compound & space group & theory & result \\
\hline
V$_4$WMo$_3$ & Pmmm, No. 47 & DFT (r2SCAN) & unscreened plasma energy of the conduction electrons 7.47 eV; lowest bare plasma energy over all polarisations 7.05 eV; energy of the lowest-lying plasmon 11.38 eV; LSPR quality factor −ε′/ε″ (λ = 633 nm) 0.02; solar absorptance α$_s$ (opaque) 33 %; visible light transmission (VLT) through a 10 nm film 15 % \\
Sc4CNS2 & P2/m & DFT (r2SCAN) & unscreened plasma energy of the conduction electrons 3.95 eV; lowest bare plasma energy over all polarisations 3.46 eV; energy of the lowest-lying plasmon 1.33 eV; width of the transparent window on the high-energy side of the plasmon 0.35 eV; solar absorptance α$_s$ (opaque) 63 %; visible light transmission (VLT) through a 10 nm film 55 % \\
HfZr$_3$Cu$_4$ & Cm, No. 8 & DFT (r2SCAN) & unscreened plasma energy of the conduction electrons 2.44 eV; lowest bare plasma energy over all polarisations 2.16 eV; energy of the lowest-lying plasmon 14.91 eV; LSPR quality factor −ε′/ε″ (λ = 633 nm) 0.40; solar absorptance α$_s$ (opaque) 40 %; visible light transmission (VLT) through a 10 nm film 30 % \\
La$_2$Au$_3$SnGe$_4$ & P$\bar{4}$m2, No. 115 & DFT (r2SCAN) & unscreened plasma energy of the conduction electrons 3.97 eV; lowest bare plasma energy over all polarisations 2.33 eV; energy of the lowest-lying plasmon 13.03 eV; LSPR quality factor −ε′/ε″ (λ = 633 nm) 0.18; solar absorptance α$_s$ (opaque) 38 %; visible light transmission (VLT) through a 10 nm film 20 % \\